First-principles data

[DFT-PBEsol] PdNi2Al (No. 123), under uniaxial strain of -1.5% in the [001] direction, other dimensions fixed: softest optical mode frequency at q = 0 (negative if unstable) = 158.8 cm-1
[DFT-PBEsol] Al3AsSb2 (No. 44): softest optical mode frequency at q = 0 (negative if unstable) = 62.33 cm-1